Task: estimate the PBEsol on r2SCAN+rVV10 geometries result for an MFM capacitor at V = 0 (film: Pca21 Hf0.5Zr0.5O2 (001), both electrodes: W (110)) (8 cation planes thick, ordered alloy, bcc W strained to fit the film, abrupt single-domain model, polarization counted from cubic fluorite, with 1 O added for each outermost cation at its top interface, polarized away from the top interface) (remark: not checked against measurements).
Answer: normal component of the electric field within the film (negative if directed against the polarisation) 0.2 MV/cm